| compound | symmetry | method | result |
|---|---|---|---|
| CaO8PbV2 | No. 58 | r2SCAN+U | shear modulus 34 GPa; Young's modulus 87 GPa |
| Co2Cs3N4Nb | No. 2 | HSE06 | computed band gap 1.87 eV |
| As2Cs3PZn3 | No. 63 | r²SCAN | volume 29.9 Å³ per atom |
| Be4Se5Zn | No. 4 | r2SCAN+rVV10 | energy of formation -0.91 eV per atom |